DFT results

According to HSE06 hybrid DFT, Be on Al's site next to Ge on Al's site in wurtzite AlN (P63mc) (charge +1, spin 1/2, about C1 symmetry, nucleus: N with 4 Al at 1.89 to 1.90 Å, 2.88 Å from the atom with the most spin) has a ¹⁴N isotropic hyperfine coupling constant of 3.62 MHz, a dipolar hyperfine coupling T of ¹⁴N (A∥ = A_iso + 2T) of 2.51 MHz, a ¹⁴N NQCC of 0.20 MHz, an electric field gradient asymmetry parameter of 0.34, a N↑ − N↓ in the atom's Voronoi cell of 0.043 electrons and a s-projected spin magnetization within the atom's PAW sphere of 0.002 electrons.